Simulation summary

crystal  system  method  stretched Rh-C bond length in the TS geometry (bond breaking) [Å]  transition-state imaginary-mode wavenumber with immobile slab atoms, sign dropped [1/cm]  Bader charge on the adsorbate in the transition state (net) [e]  ZPE correction to the forward barrier [eV]
reaction RhCp(CO)2* → RhCp(CO)* + CO* on Rh(111) precovered with 5.7 NH per nm²  periodic surface cell of 1.57 square nanometres  rev-vdW-DF2  2.66  139  -0.32  -0.02